Computed values

Al-O bond-breaking reaction in wet etching of Al silicate (cluster model [Al(OH)3-OSi(OH)3]⁻) by aqueous HCl, 3 additional explicit water molecules, 1 M preassociated etchant, incoming ligand binds to the metal first
functional: r2SCAN-D4/SMD//B3LYP-D4
remark: this method missed its lab check; includes the metal's uptake of water; the metal may hold too few waters; forms with a further bridge, which can be much lower, were left out
Gibbs energy of activation for TS1 measured from the separated reactants (Al-Cl formation and H transfer, 25 °C): 6.6 kJ/mol

the aqueous cleavage of the Al-N bond of AlCl2(H2O)-NHAl(OH)2(H2O) (a cluster model of AlN) by HCl, 3 further explicit waters, etchant at 1 mol/L, its parts already together, a path on which the metal first binds the new group
functional: r2SCAN-D4/SMD//B3LYP-D4
remark: this method missed its lab check; includes the metal's uptake of water; the metal may hold too few waters; forms with a further bridge, which can be much lower, were left out
relative Gibbs energy of TS1 (Al-Cl formation, 25 °C, separated reactants taken as zero): -3.2 kJ/mol
free energy at 25 °C of the intermediate with the bond unbroken and a new non-aqua ligand on the metal centre, relative to the isolated reactants: -8.8 kJ/mol
Gibbs free energy of TS2 (Al–N bond cleavage) relative to the separated reactants at 25 °C: 44.2 kJ/mol
product-complex free energy at 25 °C, referenced to the free reactants: -66.1 kJ/mol

the aqueous oxidation of the Ge-Ge bond of Ge(OH)F2-GeH3 (a cluster model of germanium) by peracetic acid, 3 further explicit waters, etchant at 1 mol/L, multistep oxidation
functional: PBE0-D3(BJ)/SMD//B3LYP-D4
remark: this method missed its lab check; no saddle was found, so a constrained structure stands in for it
Gibbs free energy of the first transition state (Ge-O bond formation and Ge-Ge bond cleavage) relative to the separated reactants at 25 °C: 38.4 kJ/mol

the aqueous cleavage of the Ge-Ge bond of GeH2(GeH3)-GeH3 (a cluster model of germanium) by F⁻, 6 further explicit waters, etchant at 1 mol/L, direct path with no adduct
functional: ωB97M-V/C-PCM//B3LYP-D4
remark: this method missed its lab check; no saddle was found, so a constrained structure stands in for it; in ωB97M-V/SMD it lies below a neighboring minimum, so is no barrier from that side
Gibbs free energy of the first transition state (Ge-F bond formation and Ge-Ge bond cleavage) relative to the separated reactants at 25 °C: 133.7 kJ/mol

rupture of the Si–N linkage upon HF2⁻ attack on SiF3–N(SiH3)2 (a molecular model of silicon nitride) in aqueous media, 1 further explicit water, etchant at 1 mol/L, associative path
functional: PBE0-D3(BJ)/SMD//B3LYP-D4
remark: this method missed its lab check; no saddle was found, so a constrained structure stands in for it; in ωB97M-V/SMD it lies below a neighboring minimum, so is no barrier from that side; with so few waters the separated reactants lie too high, so the etchant seems too reactive
relative Gibbs energy of TS1 (Si-F formation, 25 °C, separated reactants taken as zero): 35.7 kJ/mol

SiH2-Si + HF reaction in water (Si–Si cleavage, (100)-like edge of the H-capped Si10 cage), associative attack at 1 molar etchant, with 3 more water molecules included explicitly
functional: PBE0-D3(BJ)/SMD//B3LYP-D4
remark: this method missed its lab check; in ωB97M-V/SMD it lies below a neighboring minimum, so is no barrier from that side
ΔG‡(TS1) relative to separated reactants (Si–F formation + 2 H transfers, 25 °C): 72.2 kJ/mol
Gibbs free energy of TS3 (H transfer) relative to the separated reactants at 25 °C: 94.0 kJ/mol

aqueous cleavage of the Ge-Ge bond of Ge(OH)-Ge at a corner of a ten-atom cage cut from germanium and capped with H, as on a (111) face (a cluster model of germanium) by F⁻, with 3 extra water molecules treated explicitly, 1 mol L⁻¹ etchant, direct pathway involving no adduct
functional: LC-ωPBE-D3(BJ)/SMD//B3LYP-D4
remark: this method missed its lab check; no saddle was found, so a constrained structure stands in for it
Gibbs free energy of the first transition state (Ge-F bond formation and Ge-Ge bond cleavage) relative to the separated reactants at 25 °C: 140.2 kJ/mol

aqueous H2O2 oxidation of Si–H in Si(SiH3)F2-H with HF present, a cluster model of Si, 3 additional explicit water molecules, 1 M preassociated etchant, stepwise oxidation
functional: LC-ωPBE-D3(BJ)/SMD//B3LYP-D4
remark: this method missed its lab check; in ωB97M-V/SMD it lies below a neighboring minimum, so is no barrier from that side
Gibbs energy of activation for TS1 measured from the separated reactants (Si-O formation and H transfer, 25 °C): 34.5 kJ/mol